First-principles data

Calculations on the reaction acac* → CH3C(O)CC(CH3)O* + H* on Co/Si-terminated CoSi2(110) (acac: acetylacetonate) with RPBE//rev-vdW-DF2 yield a reaction barrier measured from the adsorbed reactant of 0.73 eV.